According to hybrid DFT (HSE06), a Si dangling bond (backed by one Ge, one O and one Si) near the interface of SiO2 on Si0.5Ge0.5(001) strained to Si (0.7 Å into the Si0.5Ge0.5 from interface 2, total charge +1, reaction: Si-H → bare Si + H in a nearby bond) (remark: one path at one site in one model; this method missed its lab check) has an energy of the transition state relative to the neutral passivated site alone and a hole at the valence edge of Si0.5Ge0.5 of 2.66 eV.